First-principles data

* gas-phase reaction Ti(NiPr2)4 → Ti(NiPr2)3 + NiPr2: r2SCAN-D4//PBE0-D3(BJ) (remark: not checked against measurements) bond dissociation enthalpy at 298 K 234.5 kJ/mol
* gas-phase reaction MoI2 → MoI + I: ωB97M(2)//PBE0-D3(BJ) bond dissociation enthalpy at 298 K 254.9 kJ/mol